Calculated properties

Compound & Case & Functional & Ionization energy [eV] \\
\hline
LuOBr (lutetium oxide bromide) & two-dimensional (2D) nanosheet, parallel-stacked bilayer, Br on top of O & mBEEF & 7.80 \\